{"compound": "atomic Cl adsorbed on a free monolayer of WS2", "system": "coverage 0.72 per nm²", "method": "r2SCAN+rVV10", "shortest bond from adsorbate Cl to surface S [angstrom]": 2.46}